Sc4SbTe4 in I4/m, #87
functional: vdW-DF-C09
remark: doubtful: it includes the strain energy of another functional's geometry
ΔEf: -1.2 eV per atom

ZnAl2SnN4 in Pm
functional: HSE
ΔEf: -0.7 eV per atom

KNaSrCaI6 in R3, #146
functional: HSE
ΔEf: -1.8 eV per atom

Al2Ge2O7 in C2/c, #15
functional: GGA-PBEsol
ΔEf: -2.4 eV per atom

Ti3Ru in Pm-3n
functional: DFT-LDA
ΔEf: -0.3 eV per atom

LiVPO in Pmma, #51
functional: r²SCAN
ΔEf: -1.5 eV per atom

CdIrF6 in R-3
functional: GGA-PBEsol
ΔEf: -1.7 eV per atom

PdCuSbSeS in Cmc2_1, #36
functional: BEEF-vdW
ΔEf: -0.3 eV per atom

Pd4AgAu2 in C2, #5, C2 order
functional: r²SCAN
ΔEf: -0.1 eV per atom

HfTi3Si2C6 in P3m1, #156
functional: GGA-PBEsol
ΔEf: -0.1 eV per atom

HfTaW2O8 in C2/m, #12
functional: r²SCAN
ΔEf: -2.5 eV per atom

ScSbSeTe2 in R3m, #160
functional: PET-OMat-S+D3(BJ) (machine-learned potential)
ΔEf: -0.8 eV per atom

TaPtSe2Te2 in P-3m1, #164
functional: HSE
remark: doubtful: it includes the strain energy of another functional's geometry
ΔEf: -0.5 eV per atom

TaWS4 in P-6m2, #187
functional: DFT-LDA
remark: doubtful: it includes the strain energy of another functional's geometry
ΔEf: -1.1 eV per atom

NiAgBi4 in P4/mmm
functional: DFT-LDA
remark: doubtful: it includes the strain energy of another functional's geometry
ΔEf: 0.1 eV per atom

MgTiO3 (magnesium titanate) in R32, #155, R32 order with 12% unlike pairs
functional: HSE
ΔEf: -3.0 eV per atom
measured: MgTiO3 (R-3): formation enthalpy -1573.6 kJ/mol